Fe3Rh in P63/mmc was studied in r2SCAN, where its computed band gap equals 0.0 eV. Within an optimally tuned hybrid (PBE-based, with a spin-orbit correction), KSnAs in P63mc is found to have a computed Eg,dir − Eg,fund (OT hybrid functional) of 0.03 eV. A neutral vacant O site in CaO5Sr4 in I4/m was studied in r2SCAN, where its total magnetic moment change ΔM upon vacancy formation equals 0.00 μB. Bi2Ga4S9 in P21/m (no spin) was studied in r2SCAN+rVV10, where its ΔEf equals -0.6 eV/atom. magnesium selenate(112) in Cmcm was studied in band alignment in G0W0 (on r2SCAN's bands), where its IP (G0W0, most stable surface) equals 10.47 eV and its G0W0 electron affinity of the most stable surface equals 3.66 eV. The (112) surface of Pa3Pd7P4 in C2/m was studied in RPBE, where its ΔE_H (RPBE) equals -0.39 eV. magnesium orthoarsenate in Cmce was studied in r2SCAN+U, where its modulus of rigidity (G) equals 79 GPa and its E-modulus equals 196 GPa. Within r2SCAN, Ce2Cu9Mn3P7 in P-6 (remark: the magnetic order is undecided) is found to have a net spin moment of 0.0 μB/atom. Ge2Mn13 in P-3m1 was studied in r2SCAN, where its mean atomic volume equals 15 Å³/atom. Se3TeZn4(331) in P-43m was studied in r2SCAN+rVV10, where its specific surface energy equals 0.6 J m⁻². Ca2Co3O8 in C2/m was studied in PBEsol, where its bulk modulus K equals 149 GPa. Within r2SCAN+rVV10, CsCl-type calcium telluride is found to have a theoretical density of 4.70 g/cm3, a decomposition energy ΔEd (compound minus competing phases) of 348 meV atom⁻¹ and a cohesive energy of 3.94 eV/atom. In experiments on CaTe (B1, Fm-3m), the density is 4.33 g/cm³. In experiments on CaTe (Fm-3m), the cohesive energy is 662 kJ/mol (heats of formation).